DFT results

crystal & case & method & remark & quadrupole coupling C_Q of ¹⁷O [MHz] & field-gradient asymmetry η \\
\hline
InGaZnO4 (amorphous, low density, 5.24 g/cm³) & O atom (bonded to 2 Ga and 2 Zn; 3.13 Å from the defect) at an O vacancy (charge 0; the missing O was bonded to 2 Ga and 1 Zn; nearest metals Ga at 1.7 Å, Ga at 1.8 Å, Zn at 1.9 Å, Zn at 2.9 Å and Zn at 3.6 Å) & r2SCAN & such values missed their lab check; a learned potential made the glass; the sign means little, as η is near 1 & -2.11 & 0.93 \\